[rVV10] CrIrTe (Cmcm, #63), at 2 GPa: density of states within about 0.2 eV of the Fermi level = 0.443 states/eV per atom
[OFR2] SbTeSe3 (P21/m), at 6 GPa: density of states within about 0.2 eV of the Fermi level = 0.161 states/eV per atom
[LAK] VNbO₄ (I-4m2, #119) (remark: doubtful: it includes the strain energy of another functional's geometry): energy relative to the P-421m structure = 65.32 meV/atom
[LDA] SrTl2As2 (R-3m): volume = 28.8 Å³ per atom